crystal	case	functional	remark	distance from Al to its nearest bonded O neighbour [angstrom]	length of the longest aluminum–oxygen bond [angstrom]	shortest Al–O_ads bond distance [angstrom]	maximum bond length r_max(Al–O_ads) [angstrom]
Al₂O₃ (amorphous, bare surface)	surface Al atom (bonded to 3 O, and to 2 O of the adsorbate; 0.5 Å below the adsorbate-free surface's top heavy atom) beside reacted acetylacetone (enol) (split into C5H7O2 (on Al) and H (on O)), θ = 0.90 nm⁻²	r2SCAN+rVV10	one small patch, and a learned potential made the glass; other products may be lower	1.74	1.95	1.81	1.87